## ScPd2Sn (space group P63/mmc), (10-10) surface, 7.7 Å film
PBEsol results
γ_surf: 1.68 J/m²